We ran DFT-r2SCAN on Si substituting for Se in stannite Cu2CdSnSe4 [I-42m] (1 in 16) and found that its substitution energy is 2.5 eV.
We ran DFT-r2SCAN on a (010)-oriented surface of CsVSSe₂ [P1̄, No. 2] (6.6 Å thin film) and found that its largest spin moment on one atom is 0.018 μB.
When a (100)-oriented surface of TiTa₂NbC₄ [I4̄m2, No. 119] (11.0 Å thin film) is calculated with mBEEF, the work function is 3.7 eV.
We ran DFT-PBEsol on Al(Ru) in ruthenium diboride (RuB₂) [Pmmn, No. 59] (1/8 substitution) and found that its substitution energy is 1.8 eV.
When neutral v(Sr) (site 1 of 2) in Sr₃VN₃ [Cmcm, No. 63] (28-atom cell, chemical potentials of the pure elements) is calculated with DFT-r2SCAN, the defect formation energy is 2.3 eV.
When Mn substituting for Co in ScCoAl5 [P4/mmm] (1 in 4) is calculated with DFT-r2SCAN, the lattice constant a is 4.116 Å, the lattice constant c is 6.637 Å, the mean distance from the doped site to its 8 nearest neighbours is 2.425 Å and the change in volume per atom is 0.764 %.
We ran DFT-r2SCAN on neutral V(Sb) (site 1 of 2) in In₅AsSb₄ [Cm, No. 8] (30-atom cell, chemical potentials of the pure elements) and found that its defect formation energy is 2.6 eV.
When neutral Gaᵢ in Y₆GaBi₂ [P6̄2m, No. 189] (27-atom cell, chemical potentials of the pure elements) is calculated with PET-OMat-S (machine-learned potential), the defect formation energy is 0.0 eV.
When Na₂AgBi₃ZrS₈ [C2/m, No. 12] is calculated with B1WC (remark: doubtful: it includes the strain energy of another functional's geometry), the energy of mixing from Ag3Bi3ZrS8 and Na3Bi3ZrS8 in the R-3m structure is 5.996 meV/atom.
We ran DFT-r2SCAN on neutral Sn(Ge) in Nb₄B₂SnGe [P6̄m2, No. 187] (periodic cell with 32 atoms) and found that its density of states within about 0.4 eV of the Fermi level is 0.453 states/eV per atom.
When anti-CdI2-type dititanium oxide is calculated with DFT-HSE06, the density of states within about 0.4 eV of the Fermi level is 0.262 states/eV per atom.
We ran r2SCAN+rVV10 on W4S3Te5 [Cm] and found that its hole mass (harmonic mean over directions) is 1.758 m_e.